W4Nb in I4/mmm by HSE → electronic DOS in a window of about ±0.2 eV centered on the Fermi energy 0.269 states/eV per atom
LiPt4Cd3 in I4/mmm by BEEF-vdW → volume per atom 17.2 Å³/atom
Nb2W3Ta4 in P-3m1 by optB88-vdW (remark: doubtful: it includes the strain energy of another functional's geometry) → heat of formation -0.06 eV per atom
ordered CaCuAs0.5Sb0.5 in P-6m2, -1.2% (10-10) biaxial strain by GGA-PBEsol → volume per atom 20.6 Å³/atom
SrYAl4 in I-4m2 by LDA → heat of formation -0.31 eV per atom
Cu4PtRh in P4/mmm by GGA-PBEsol → lowest optical-branch frequency at the BZ center (negative for an imaginary mode) 81.79 cm-1, ab-plane electron-phonon resistivity at 300 K 6.683 μΩ-cm, phonon-limited electrical resistivity ρ_c at 300 K 12.95 μΩ-cm, electron-phonon coupling constant λ 0.248, electron mean free path λ (300 K) 12.13 nm
K2Ca2BiAs in P4mm by GGA-PBEsol → elastic stiffness constant C33 33.08 GPa, elastic stiffness constant C44 6.39 GPa, Poisson's ratio (Voigt–Reuss–Hill average) 0.284, isotropic aggregate V_P 3.146 km/s, transverse acoustic velocity v_T in polycrystalline form 1.727 km/s, θ_D^el 173.6 K
GaAuS2 in I-42d by HSE → volume per atom 21.3 Å³/atom
TaNbZn2 in P4/mmm by HSE12s → electronic DOS in a window of about ±0.2 eV centered on the Fermi energy 0.357 states/eV per atom
AlNiAgHf in P63mc by SOGGA → heat of formation -0.35 eV per atom
PtK2S2 in Cmc21 by r²SCAN → heat of formation -1.12 eV per atom
Co2HfSi2 in I4/mmm by HSE → electronic DOS in a window of about ±0.2 eV centered on the Fermi energy 0.284 states/eV per atom